compound  symmetry  theory  strongest infrared line [cm-1]  strongest infrared line's intensity [km/mol]  total infrared intensity [km/mol]  highest polar longitudinal frequency [cm-1]
orthorhombic La₂HfO₅  Cmcm  r²SCAN  326  2279  8192  719
RbFeF4  Pbcm  r²SCAN+U and HSE06  564  416  1766  652
SrCa3S4  Cmmm  r²SCAN  204  907  3373  336
tetragonal SnGe₂O₄  P4₂/mbc  r²SCAN  482  1977  5863  628
orthorhombic MgFeGeO₄  Imma  r²SCAN+U and HSE06  348  753  4269  789
Li16Ta2ON8  R-3  r²SCAN  700  4609  16833  837
monoclinic Sr₄VMoO₈  C2/m  r²SCAN+U and HSE06  380  3201  14724  746
triclinic CuCd₂(PO₄)₂  P1̄  r²SCAN and HSE06  968  1931  7803  1141
orthorhombic RbCu₂VS₄  Ama2  r²SCAN  483  236  993  496
monoclinic PdGeS₃  C2/m  r²SCAN+rVV10 and r²SCAN  336  314  759  428
monoclinic AgTa(PO₄)₂  C2/m  r²SCAN  914  4157  14131  1281
orthorhombic Ba₃Ga₂N₄  Pnna  r²SCAN  389  1821  9617  611
tetragonal Nd₂NiO₄  P4₂/ncm  r²SCAN+U and HSE06  261  1096  5378  696
half-Heusler TiPtSn  F-43m  r²SCAN  217  533  825  239
rhombohedral MoTeSe  R3m  r²SCAN+rVV10 and r²SCAN  263  153  193  324
InNbO4  P2/c  r²SCAN  607  1719  7446  823
Cu2SiS3  Cmc21  r²SCAN  552  561  1813  583
rhombohedral Ba₃Rh(BO₃)₃  R3̄  r²SCAN  1147  5225  13375  1296
monoclinic YFeF₅  C2/c  r²SCAN+U and HSE06  481  656  2042  630
AgSbSe2F6  C2/c  r²SCAN  621  214  1700  675
monoclinic AgMg₃(CO₃)₄  C2  r²SCAN and HSE06  1401  4085  16751  1585
orthorhombic MnPt₃O₆  Cmmm  r²SCAN+U and PBEsol+U  621  1590  4068  714
trigonal GaGeAsSe  P3m1  r²SCAN+rVV10 and r²SCAN  211  295  423  318
MnIn3O6  R-3  r²SCAN+U and HSE06  349  1030  7246  663
rhombohedral Bi₂MnPdO₆  R3  r²SCAN+U and HSE06  340  1777  8935  571
tetragonal GaGeMoO₆  P4₂nm  r²SCAN+U and HSE06  409  3441  11594  812
triclinic BaSiB₂Se₆  P1  r²SCAN  517  482  3076  630
Ba2NbO(PO4)2F  P21  r²SCAN  870  2394  12258  1176
NiPdPt2O6  Cmmm  r²SCAN+U and HSE06  629  1485  3741  750
Y2MoO6  C2/c  r²SCAN  714  1101  8679  880
tetragonal Ca₄GeP₄  P4₂/nmc  r²SCAN  230  1845  5367  375
orthorhombic Cs₂MnS₂  Ibam  r²SCAN+rVV10 and HSE06  253  409  993  311